formula; symmetry; functional; interband contribution to ε_2 at 3 eV; interband contribution to ε_2 at 5 eV
Eu3Ga5; Cmcm; r²SCAN; 18; 5.9
BiSnSe3; P2_1/m; r2SCAN+rVV10; 18; 8.4